## monoclinic RbKAuBi intermetallic (P21/m, monoclinic)
r2SCAN meta-GGA results
remark: without LO-TO splitting
highest-frequency Γ mode without LO–TO splitting: 150 cm⁻¹

## Ba3SSe2 (C2/c)
DFT (PBEsol) results
remark: without LO-TO splitting
highest-frequency Γ mode without LO–TO splitting: 183 cm⁻¹

## rhombohedral MgRh5 intermetallic (R32, rhombohedral), -2.4% isotropic strain within the (0001) plane
DFT (PBEsol) results
remark: without LO-TO splitting
highest-frequency Γ mode without LO–TO splitting: 355 cm⁻¹

## TaCu2Al (P4mm)
MACE-MPA-0 (machine-learned potential) results
remark: without LO-TO splitting
highest-frequency Γ mode without LO–TO splitting: 288 cm⁻¹